First-principles data

DFT-PBEsol predicts that the point defect V_Mo^0 (next to 8 Mo) in Ta3Mo5 (Im-3m) (32 atoms per supercell) has a density of states within about 0.4 eV of the Fermi level of 0.695 states/eV per atom.
DFT-r2SCAN gives the point defect C_N in Sr2RhPtN (P4/mmm) (1 of 6 replaced) a density of states within about 0.4 eV of the Fermi level of 0.391 states/eV per atom.
DFT-r2SCAN gives MgLaSn (P6_3/mmc) a density of states within about 0.4 eV of the Fermi level of 0.277 states/eV per atom.
OFR2 predicts that the point defect O_N (site 1 of 3) in ZrNb2N3 (P-6m2) (1 of 24 replaced) has a density of states within about 0.4 eV of the Fermi level of 0.306 states/eV per atom.
DFT (LDA) gives the point defect Cu_Pd^0 in PdAu6Cu (P4/mmm) (32 atoms per supercell) a density of states within about 0.4 eV of the Fermi level of 0.298 states/eV per atom.
DFT-PBEsol predicts that a substitutional vanadium impurity at the Ni site in B20 NiSi (1 of 16 replaced) has a density of states within about 0.4 eV of the Fermi level of 0.316 states/eV per atom.
HISS predicts that Zr5N5O2 (C2/m) has a density of states within about 0.4 eV of the Fermi level of 0.075 states/eV per atom.
DFT-r2SCAN gives Ti5Ni6Al (Immm) a density of states within about 0.4 eV of the Fermi level of 1.016 states/eV per atom.
DFT-PBEsol gives the point defect V_Mg^0 in Mg2ScCu9 (C2/m) (36 atoms per supercell) a density of states within about 0.4 eV of the Fermi level of 0.458 states/eV per atom.
DFT-HSE06 gives the point defect Hf_Ti (3-fold site) in Ti4AlC3 (P6_3/mmc) (with 12.5% hafnium) a density of states within about 0.4 eV of the Fermi level of 0.199 states/eV per atom.
DFT-r2SCAN predicts that the point defect Sc_Mg^0 in Mg3Sc6O (R-3m) (40 atoms per supercell) has a density of states within about 0.4 eV of the Fermi level of 1.244 states/eV per atom.
DFT-r2SCAN predicts that ordered Sn0.1Ge0.9 (Cm) has a density of states within about 0.4 eV of the Fermi level of 0.027 states/eV per atom.
HISS+SOC predicts that Hf4NbMoN6 (Amm2) has a density of states within about 0.4 eV of the Fermi level of 0.186 states/eV per atom.
DFT-PBEsol gives the point defect Al_Ge (site 2 of 3) in SmMn6Ge6 (P6/mmm) (1 of 18 replaced) a density of states within about 0.4 eV of the Fermi level of 1.171 states/eV per atom and a largest spin moment on one atom of 5.233 μB.
LAK predicts that IrAl6Si2 (P31m) has a density of states within about 0.4 eV of the Fermi level of 0.205 states/eV per atom.
DFT-r2SCAN predicts that the point defect Hf_Nb in Nb2PdAl3 (P6_3/mmc) (1 of 12 replaced) has a density of states within about 0.4 eV of the Fermi level of 0.451 states/eV per atom.
DFT-HSE06 predicts that V substituting for Ti in TiS (P63/mmc) (1 in 18) has a density of states within about 0.4 eV of the Fermi level of 0.392 states/eV per atom.
DFT-HSE06 predicts that Pd2P (Cmc2_1) has a density of states within about 0.4 eV of the Fermi level of 0.242 states/eV per atom.
WC predicts that SnGePbSi5 (Cm) has a density of states within about 0.4 eV of the Fermi level of 0.105 states/eV per atom.
DFT-r2SCAN gives the point defect Os_Ru in V2Ru (I4/mmm) (1 of 9 replaced) a density of states within about 0.4 eV of the Fermi level of 0.742 states/eV per atom.
DFT-PBEsol predicts that ZrRhPdNi (Pmmm) has a density of states within about 0.4 eV of the Fermi level of 0.816 states/eV per atom, a spin polarisation near the Fermi level of -8.82 % and a largest spin moment on one atom of 0.159 μB.
DFT-r2SCAN gives Sb substituting for Pt in Pt2Te3 (R-3c) (1 in 12) a density of states within about 0.4 eV of the Fermi level of 0.494 states/eV per atom.
DFT-PBEsol predicts that Sr3Mg4La (P4/mmm) has a density of states within about 0.4 eV of the Fermi level of 0.925 states/eV per atom.
r2SCAN-L gives a neutral Zn vacancy (site 1 of 4) in Mg3RuZn8 (P3m1) (36-atom cell) a density of states within about 0.4 eV of the Fermi level of 0.285 states/eV per atom.
DFT-r2SCAN gives FeNiAs (P-62m) (remark: not the ground state) a density of states within about 0.4 eV of the Fermi level of 0.604 states/eV per atom, a spin polarisation near the Fermi level of -27.23 % and a largest spin moment on one atom of 2.878 μB.
DFT-r2SCAN predicts that the point defect As_Ge in Co4Ga3Ge (R3) (1 of 4 replaced) has a density of states within about 0.4 eV of the Fermi level of 0.605 states/eV per atom, a spin polarisation near the Fermi level of -51.81 % and a largest spin moment on one atom of 1.006 μB.
DFT-PBEsol predicts that the point defect Nb_Ta in TaVPd6 (P4/mmm) (1 of 4 replaced) has a density of states within about 0.4 eV of the Fermi level of 0.769 states/eV per atom, a net spin moment of the cell of 8.958 μB and a largest spin moment on one atom of 1.978 μB.
r2SCAN+D3(BJ) gives the point defect Te_P in Sc2HfP2 (P4/mbm) (1 of 16 replaced) a density of states within about 0.4 eV of the Fermi level of 0.637 states/eV per atom.
rev-vdW-DF2 predicts that TaVMo2S6Se2 (Pm) has a density of states within about 0.4 eV of the Fermi level of 0.393 states/eV per atom, a spin polarisation near the Fermi level of -6.84 %, a largest spin moment on one atom of 0.553 μB and an energy of mixing from TaMoS3Se and VMoS3Se in the R3m structure of 1.787 meV/atom.
r2SCAN+rVV10 predicts that the point defect N_i^0 in Mg14SiSb (P-6m2) (32 atoms per supercell) has a density of states within about 0.4 eV of the Fermi level of 0.337 states/eV per atom.
DFT-PBEsol predicts that Ni4Ag3In3 (P-3m1) has a density of states within about 0.4 eV of the Fermi level of 0.577 states/eV per atom.
HSEsol predicts that the point defect Pt_Ir (next to 8 Ir and 4 Ni) in Ir3Ni4 (I4/mmm) (1 of 15 replaced) has a density of states within about 0.4 eV of the Fermi level of 0.760 states/eV per atom.